DFT results

Rb3BiCl6 (space group P2_1/c, #14) / r2SCAN+rVV10 / electron band mass 2.40 m_0
Fr2AmCl8 (space group C2/m) / r2SCAN+rVV10 / electron band mass 28.00 m_0
LiScPtSi (space group F-43m) / r2SCAN / electron band mass 1.50 m_0
Cu3PSe4 (copper selenophosphate) (space group I-42m, #121) / r2SCAN / electron band mass 0.36 m_0
Pb5Ge3O11 (lead germanate) (space group P-6, #174) / r2SCAN / electron band mass 6.20 m_0
BaCuIrO6 (space group C2, #5) / r2SCAN / electron band mass 7.10 m_0
Cs3Ta(O2)4 (cesium tetraperoxotantalate) (space group I-42m, #121) / r2SCAN / electron band mass 1.30 m_0
Cs2VSe3 (space group Cmcm, #63) / r2SCAN+rVV10 / electron band mass 2.30 m_0